Calculated properties

GGA-PBE run on ordered Hf₀.₂₅Zr₀.₂₅Ti₀.₅O₂ (space group P2, No. 3), neutral Hᵢ defect, 36-atom supercell (remark: doubtful) finished: net spin magnetic moment per cell = 0.455 μ_B, maximum site-projected spin moment = 0.115 μ_B
LDA run on SiO₂ (silicon(IV) oxide) (space group P6₃22, No. 182), Ga_Si defect, on 1 of 12 sublattice sites finished: net spin magnetic moment per cell = 1 μ_B, maximum site-projected spin moment = 0.098 μ_B
PBE+D3(BJ) run on Ge3Si3N8 (space group R3), C substituting for N (next to 3 Ge), 1 in 16 finished: net spin magnetic moment per cell = 1 μ_B, maximum site-projected spin moment = 0.424 μ_B
GGA-PBEsol run on YSi2NbO8 (space group I-4), B substituting for Si (site 2 of 2), 1 in 4 finished: net spin magnetic moment per cell = 1 μ_B, maximum site-projected spin moment = 0.219 μ_B